Q: What does r²SCAN+rVV10 give for a surface Ni atom (bonded to 6 Al and 4 Ni, and to P of the adsorbate; level with the adsorbate-free surface's top heavy atom) beside intact adsorbed PH3 on NiAl(110) (clean surface) (adsorption density 1.08 nm⁻²)?
A: The shortest Ni–Al bond length is 2.51 angstrom, the largest bond length d(Ni–Al) is 2.54 angstrom, the minimum bond distance r_min(Ni–Ni) is 2.91 angstrom, the Ni-Ni bond length (max) is 2.92 angstrom and the substrate–adsorbate bond distance d(Ni–P) is 2.15 angstrom.